Simulation summary

| compound | space group | theory | effective mass of electrons in the (001) plane [m₀] | m<sub>e</sub>* along c [m₀] |
|---|---|---|---|---|
| ErYO<sub>2</sub>CN<sub>2</sub> | P3m1 | DFT (r2SCAN) | 0.62 | 1.4 |